Computed values

Cd4ZnSeTe4 in No. 119, neutral cadmium-on-tellurium antisite (Cd_Te) (next to 2 Cd and 2 Zn), calculated in a cell of 30 atoms by HSE06 -> mean radial displacement of the defect's first coordination shell (positive outward) -0.002 Å, greatest distance moved by any host atom 0.906 Å
zinc metasilicate in No. 72 by r2SCAN -> E_form -2.48 eV atom⁻¹ [lab value: ZnSiO3 (phase not stated): formation enthalpy -294.6 kcal/mol (298 K)]
MgScPt4Si2 in No. 38, neutral magnesium-on-silicon antisite (Mg_Si) (9-fold site), calculated in a cell of 24 atoms by r2SCAN -> DOS near E_F (about ±0.4 eV) 0.312 states/eV per atom
Cd2GeSiP4 in No. 82, phosphorus-site sulfur (S_P), on 1 of 20 sublattice sites by LDA (remark: doubtful: it includes the strain energy of another functional's geometry) -> substitution energy E_sub 0.07 eV
BaSb2Ga2O7 in R32 by TASK -> electron band mass 1.00 m₀
GaAl2As2Sb in Imm2 by revTPSS -> theoretical largest gap near E_F 1.045 eV, theoretical occupied-unoccupied gap 1.045 eV
W4Ag in No. 87, silver-site palladium (Pd_Ag), on 1 of 5 sublattice sites by SCAN (remark: doubtful: it includes the strain energy of another functional's geometry) -> substitution energy E_sub -1.23 eV
Hf4BiAsP2 in No. 187 by MACE-MPA-0 (machine-learned potential) (remark: without LO-TO splitting) -> highest phonon wavenumber at q = 0 (without LO–TO splitting) 343 cm^-1
(100) Mg2ZnO3 surface in No. 129, 9.0 Å thick layer by rigid-ion Morse (force field) -> surface energy per unit area 1.98 J m⁻²
Mo3S3Se2Te in No. 156 by HSE06+D3(BJ) -> theoretical occupied-unoccupied gap 0.099 eV
Ag4C4N4Te3S in No. 6 by HSE06 (remark: doubtful: it includes the strain energy of another functional's geometry) -> energy relative to the composition-weighted average of AgCNS and AgCNTe in their Pnnm forms 5.997 meV atom⁻¹
CuInTe2 in I-42d, Bi substituting for Te, 25% Bi by r2SCAN -> a 6.247 Å, c lattice constant 12.62 Å, average of the 4 shortest interatomic distances from the doping site 2.763 Å, per-atom volume change ΔV/V_0 1.453 %
(010) TiCo6Al5 surface in No. 65, 6.0 Å thick layer by PBEsol -> DOS near E_F (about ±0.2 eV) 0.885 states/eV per atom
CuAgHgSiSe2Te2 in No. 39 by MACE-MPA-0+D3(BJ) (machine-learned potential) -> E_form -0.14 eV atom⁻¹
ThCr2Si2-type SrCo2Si2, neutral cobalt vacancy (V_Co), calculated in a cell of 25 atoms by PBEsol -> DOS near E_F (about ±0.4 eV) 0.529 states/eV per atom
K3SiTe3 in No. 12, neutral tellurium vacancy (V_Te) (7-fold site), 28-atom host supercell, chemical potentials taken from the elemental phases by LDA -> formation energy E_f 2.02 eV
Mg4In2N in No. 141 by r2SCAN -> a 4.384 Å, c lattice constant 26.46 Å, crystallographic density D_x 4.452 g/cm^3, mean nearest-neighbour (NN) spacing 2.383 Å, shortest interatomic contact 2.124 Å
Ti2GaC in No. 166, neutral carbon interstitial (C_i), 64-atom host supercell, chemical potentials taken from the elemental phases by r2SCAN -> formation energy E_f 1.25 eV
nickel rhodite in No. 141, oxygen-site arsenic (As_O), on 1 of 16 sublattice sites by r2SCAN (remark: doubtful: the reference from which the result counts may be unsound) -> substitution energy E_sub 1.99 eV
K3H2F in No. 139, neutral potassium vacancy (V_K) (next to 4 F and 2 H), 30-atom host supercell, chemical potentials taken from the elemental phases by PBEsol -> formation energy E_f 3.11 eV
(100) GaAl2As3 surface in No. 31, 8.0 Å thick layer by r2SCAN -> ionization potential 5.52 eV
Ta2AuAl, film, in (110) orientation,, around 8 angstroms thick, outermost aluminum swapped out for gallium by r2SCAN -> vacuum work function 4.52 eV
Au2AgTe4 in No. 15, neutral gold interstitial (Au_i), calculated in a cell of 28 atoms by r2SCAN -> greatest distance moved by any host atom 1.609 Å
half-Heusler ErNiSb in F-43m, Si substituting for Sb, 1 in 8 by PET-OMat-S (machine-learned potential) -> substitution energy E_sub 0.86 eV
NaMnCl3 in R-3, (10-11) surface, 21.6 Å film by HSE06 -> EA 2.08 eV
In6Te4SeS3 in No. 1 by PBEsol -> atomic volume 26.3 Å³/atom
PtFeO2, (11-20) film, about 8 Å thick (on the ordered crystal's own axes) by BEEF-vdW -> total magnetic moment per atom 0.43 Bohr magnetons per atom
Ca2Pd3AgAs4 in No. 115, neutral arsenic-on-calcium antisite (As_Ca), 40-atom host supercell, chemical potentials taken from the elemental phases by PBEsol -> formation energy E_f 3.68 eV
(11-20) Al5PAsSb3 surface in No. 160, 8.4 Å thick layer by HSE12 -> EA 3.95 eV
SnGe2SeTe2 in Cm, (010) surface, 6.3 Å film by PBEsol -> theoretical energy gap 0.28 eV
NbNi5 in P-1 by PBEsol+DMFT -> max. long-lived d moment (PM state) 0.119 μB, max. instantaneous d moment 1.742 μB, QP mass enhancement 1.519
thortveitite-type scandium pyrosilicate, scandium-site strontium (Sr_Sc), on 1 of 6 sublattice sites by r2SCAN -> a 6.608 Å, lattice parameter b 8.707 Å, c lattice constant 4.674 Å, average of the 6 shortest interatomic distances from the doping site 2.527 Å, per-atom volume change ΔV/V_0 3.399 %